First-principles data

compound	space group	system	method	remark	result
Ir6Co2RhTi3	P2/m, #10	-	mBEEF	-	density of states within about 0.4 eV of the Fermi level 0.804 states/eV per atom
Cu3Pt4Cr	C2/m, #12	Ni on the Cu site (next to 4 Cr and 8 Pt), 1 in 12	HSE12s	-	density of states within about 0.4 eV of the Fermi level 0.306 states/eV per atom; net spin moment of the cell 16.06 μB; largest spin moment on one atom 3.372 μB
Al3Pt4La2Si	C222, #21	-	MGGAC	-	density of states within about 0.4 eV of the Fermi level 0.534 states/eV per atom
MoTi2Sb	P4/mmm, #123	Ta on the Ti site, 1 in 16	AM05	-	density of states within about 0.4 eV of the Fermi level 0.729 states/eV per atom
Ga4PtIr3Sr2	P-4m2, #115	-	PBEsol	-	density of states within about 0.4 eV of the Fermi level 0.378 states/eV per atom
Pt2AuZn7	P3m1	Ni substituting for Pt (8-fold site), 1 in 6	PBEsol	-	density of states within about 0.4 eV of the Fermi level 0.319 states/eV per atom
Cu2Sb2S5	-	2D form	LDA	-	density of states within about 0.4 eV of the Fermi level 0.559 states/eV per atom
YScAsSe	R3m	neutral Se vacancy, 52-atom cell	HSE06	-	density of states within about 0.4 eV of the Fermi level 0.421 states/eV per atom
Sc3Si5	P31m, #157	Ge on the Si site (6-fold site), 1 in 15	LDA	-	density of states within about 0.4 eV of the Fermi level 0.382 states/eV per atom
AuBaP	P6_3/mmc, #194	-	WC	-	density of states within about 0.4 eV of the Fermi level 0.172 states/eV per atom
AgRh2Zr2	P4/mbm, #127	Hf on the Zr site, 1 in 12	PBEsol	-	density of states within about 0.4 eV of the Fermi level 0.693 states/eV per atom
Ta2NbCo2Cu	I4/mmm	-	HSE06	doubtful: the cells may differ in a second way, such as a distortion that only some of them made, so their differences needn't come from the stated change	density of states within about 0.4 eV of the Fermi level 0.605 states/eV per atom; energy of mixing from Ta3Co2Cu and Nb3Co2Cu in the P4/mmm structure -19.68 meV/atom
Sc5CuZn4	P4/mmm	neutral Cu-on-Sc antisite (site 3 of 3), 40-atom cell	MVS	-	density of states within about 0.4 eV of the Fermi level 0.669 states/eV per atom
CoTi6S2	P31m, #157	neutral Ti vacancy (12-fold site), 27-atom cell	LDA	-	density of states within about 0.4 eV of the Fermi level 0.887 states/eV per atom
double perovskite RuNiLa2O6	-	Sb on the Ni site, 1 in 4	PBEsol	-	density of states within about 0.4 eV of the Fermi level 0.433 states/eV per atom; spin polarisation near the Fermi level -52.62 %; net spin moment of the cell 11 μB; largest spin moment on one atom 1.454 μB
Al6PtNi3Ru2	P4/mmm, #123	-	HSE06	-	density of states within about 0.4 eV of the Fermi level 0.237 states/eV per atom